La₆NOSi₂ (space group Fm-3m) by r²SCAN => Fermi-level density of states 0.71 per eV per atom
Ge₂Ni₇Si (space group I4/mmm) by r²SCAN => Fermi-level density of states 0.44 per eV per atom
La₅Pd₂Sn (space group I4/mcm) by r²SCAN => Fermi-level density of states 0.91 per eV per atom
Ni2In-type FeGeMn by r²SCAN => Fermi-level density of states 0.49 per eV per atom